We ran r²SCAN on Ba2FeNbO6 (I4/mmm) and found that its largest spin moment on one atom is 4.119 μB and its energy relative to the P4/mmm order with 33% unlike pairs is -33.81 meV/atom.

When NiSi (P63/mmc) is calculated with PBE (remark: doubtful), the energy relative to the P213 structure is 1.73 meV/atom.